DFT results

gaseous SbH2(SiMe3) (name: dihydrido(trimethylsilyl)antimony) was studied in ωB97M-V without VV10//ωB97X-D3(BJ), where its dipole moment equals 1.54 D. Within ωB97M-V//ωB97X-D3(BJ), the gas-phase ion-pair dissociation e⁻ + C2F5CH2OH → CF3CF2CHOH⁺ + H⁻ + e⁻ (parent molecule: 2,2,3,3,3-pentafluoro-1-propanol) (remark: not checked against measurements) is found to have a thermochemical threshold energy at 0 K of 11.35 eV. F impurity at the (11-22) symmetric tilt boundary with [1-100] tilt axis in hexagonal close-packed Ru (area per solute atom of 0.95 nm²) was studied in DFT-r2SCAN (remark: only its sign was checked against measurements; the host has moments that may be an artifact), where its Rice-Wang change in the work of separation per solute atom (negative if embrittling) (solute at its most stable site on either fracture surface) equals -4.62 eV and its change in the work of separation per area (solute at its most stable site on either fracture surface) equals -0.78 J/m². Within RPBE//rev-vdW-DF2, atomic hydrogen adsorbed on cobalt (0001) (remark: the same calculation in rev-vdW-DF2 missed its lab check) is found to have a formation energy (against H2(g)) of -0.40 eV.